Calculated properties

We ran HSE03 on orthorhombic MgScTiCSn (Pmmm) (uniaxial [010] strain of +2.25%, laterally clamped) and found that its minimum optical phonon frequency ω$_{min}$ at the Γ point (imaginary modes negative) is 119.7 cm⁻¹. We ran DFT (PBEsol) on monoclinic ordered CuGaSe$_{0.5}$Te$_{1.5}$ (C2) and found that its minimum optical phonon frequency ω$_{min}$ at the Γ point (imaginary modes negative) is 57.02 cm⁻¹. We ran DFT (PBEsol) on YCo2SiAs (I4mm) and found that its minimum optical phonon frequency ω$_{min}$ at the Γ point (imaginary modes negative) is 161.4 cm⁻¹. We ran DFT (PBEsol) on hexagonal NaCaCO$_{3}$F (P-6m2) and found that its minimum optical phonon frequency ω$_{min}$ at the Γ point (imaginary modes negative) is -57.39 cm⁻¹, its average high-frequency dielectric constant is 2.392, its direction-averaged n(0) is 1.547 and its optical birefringence (extraordinary minus ordinary) is -0.142. We ran DFT (PBEsol) on kesterite Cu$_{2}$ZnSnSe$_{4}$ (I-4) (+4.5% shear deformation between [110] and [001]) and found that its minimum optical phonon frequency ω$_{min}$ at the Γ point (imaginary modes negative) is 58.51 cm⁻¹. When hexagonal SiO$_{2}$ (P6$_{3}$22) (uniaxial strain ε = +1.6% along [0001]) is calculated with PET-OMAD-S (machine-learned potential), the minimum optical phonon frequency ω$_{min}$ at the Γ point (imaginary modes negative) is 30.43 cm⁻¹. We ran SevenNet-0 (machine-learned potential) on tetragonal MgSO$_{4}$ (I-4) and found that its minimum optical phonon frequency ω$_{min}$ at the Γ point (imaginary modes negative) is 81.08 cm⁻¹. We ran HSE06 hybrid DFT on γ-TiAl (P4/mmm) and found that its minimum optical phonon frequency ω$_{min}$ at the Γ point (imaginary modes negative) is 277.2 cm⁻¹.